Computed values

GFN1-xTB (tight binding) run on tantalum tungsten molybdenum selenide (TaW2MoSe8) (Pmm2, No. 25), Cl on the Se site (next to 1 Mo and 2 W), substitution level 1/16 (remark: doubtful: the average over energy may be far from the value at the Fermi level itself, and can even change the other way) finished: density of electronic states g(E) within roughly 0.4 eV on either side of the Fermi level = 0.226 states/eV per atom
r2SCAN+rVV10 run on Au2In3Sn intermetallic (R-3m, No. 166) finished: density of electronic states g(E) within roughly 0.4 eV on either side of the Fermi level = 0.311 states/eV per atom
PBE run on Mo6PtAl intermetallic (Pm-3, No. 200), Zn on the Al site, substitution level 1/4 finished: density of electronic states g(E) within roughly 0.4 eV on either side of the Fermi level = 0.717 states/eV per atom
LDA run on platinum palladium silicide (PtPdSi2) (Pmc21, No. 26), neutral Si-on-Pd antisite, biaxially strained by -2% in the (001) plane (ordered-cell indices), supercell of 32 atoms finished: density of electronic states g(E) within roughly 0.4 eV on either side of the Fermi level = 0.305 states/eV per atom
PBEsol run on CaPdPb intermetallic (P-62m, No. 189), neutral Pd monovacancy (next to 3 Ca and 6 Pb), cell size N_atoms = 27 finished: density of electronic states g(E) within roughly 0.4 eV on either side of the Fermi level = 0.487 states/eV per atom
PBE run on palladium nickel germanide (PdNiGe) (Pmn21, No. 31) finished: density of electronic states g(E) within roughly 0.4 eV on either side of the Fermi level = 0.379 states/eV per atom
r2SCAN run on HfTa3C4 (Pm-3m) (remark: doubtful) finished: density of electronic states g(E) within roughly 0.4 eV on either side of the Fermi level = 0.310 states/eV per atom
r2SCAN run on WTiO4 (Cm) finished: density of electronic states g(E) within roughly 0.4 eV on either side of the Fermi level = 0.188 states/eV per atom
revPBE run on Au4In3Sn intermetallic (Pmm2, No. 25) (remark: doubtful: it relaxed to a cell whose proportions differ from the given one's by over 8%) finished: density of electronic states g(E) within roughly 0.4 eV on either side of the Fermi level = 0.341 states/eV per atom
rev-vdW-DF2 run on SbTaS2Se2 (P-6m2, No. 187), neutral Sb-on-Se antisite, cell size N_atoms = 24 finished: density of electronic states g(E) within roughly 0.4 eV on either side of the Fermi level = 0.316 states/eV per atom
PBE run on NaTi2O4 (Fd-3m) finished: density of electronic states g(E) within roughly 0.4 eV on either side of the Fermi level = 0.350 states/eV per atom
LDA run on vanadium tantalum silicide (VTa3Si4) (Pmm2, No. 25), W on the Ta site (site 2 of 3), x_W = 16.7% finished: density of electronic states g(E) within roughly 0.4 eV on either side of the Fermi level = 0.478 states/eV per atom
PBE run on Zr2Hf2C3N (R3m, No. 160) finished: density of electronic states g(E) within roughly 0.4 eV on either side of the Fermi level = 0.163 states/eV per atom
MS2 run on ordered Ge1.5Si1.5C (P3m1, No. 156), neutral Si-on-Ge antisite (next to 1 Ge and 3 Si), cell size N_atoms = 32 finished: density of electronic states g(E) within roughly 0.4 eV on either side of the Fermi level = 0.100 states/eV per atom
PBEsol run on Ti2Co3Al3 intermetallic (P-4m2, No. 115) finished: density of electronic states g(E) within roughly 0.4 eV on either side of the Fermi level = 1.008 states/eV per atom
PBEsol run on hafnium titanium carbide (Hf2TiC3) (P-3m1, No. 164) finished: density of electronic states g(E) within roughly 0.4 eV on either side of the Fermi level = 0.152 states/eV per atom
PBE run on MgCu2-type Al2Ce, Zr on the Ce site, x_Zr = 25% finished: density of electronic states g(E) within roughly 0.4 eV on either side of the Fermi level = 1.508 states/eV per atom, spin polarization around the Fermi energy = 40.62 %, cell spin magnetic moment = 2.625 μB, largest local magnetic moment (spin contribution) = 0.787 μB
PBEsol run on Cu3Ni intermetallic (Pm-3m, No. 221), Mn on the Cu site, x_Mn = 4.17% finished: density of electronic states g(E) within roughly 0.4 eV on either side of the Fermi level = 0.499 states/eV per atom, spin polarization around the Fermi energy = -4.73 %, cell spin magnetic moment = 4.432 μB, largest local magnetic moment (spin contribution) = 3.358 μB
LDA run on NbWTe2S2, sheet (remark: doubtful) finished: density of electronic states g(E) within roughly 0.4 eV on either side of the Fermi level = 0.504 states/eV per atom
r2SCAN run on lanthanum nickel phosphide (LaNi2P2) (I4/mmm, No. 139), S on the P site, x_S = 5.56% finished: density of electronic states g(E) within roughly 0.4 eV on either side of the Fermi level = 0.552 states/eV per atom
RPBE run on ordered Si0.5Sn0.5 (Pmma, No. 51), S on the Sn site, substitution level 1/16 finished: density of electronic states g(E) within roughly 0.4 eV on either side of the Fermi level = 0.140 states/eV per atom
PBEsol run on cobalt nickel silicide (CoNiSi4) (P4/nmm, No. 129), Ga on the Si site (next to 2 Co, 2 Ni and 6 Si), substitution level 1/32 finished: density of electronic states g(E) within roughly 0.4 eV on either side of the Fermi level = 0.208 states/eV per atom
PBE+D3(BJ) run on WNbS2Se2 (P3m1, No. 156), Ta on the W site, substitution level 1/4 (remark: doubtful) finished: density of electronic states g(E) within roughly 0.4 eV on either side of the Fermi level = 0.491 states/eV per atom
LDA run on MoTiS2Se2 (P3m1, No. 156) finished: density of electronic states g(E) within roughly 0.4 eV on either side of the Fermi level = 0.297 states/eV per atom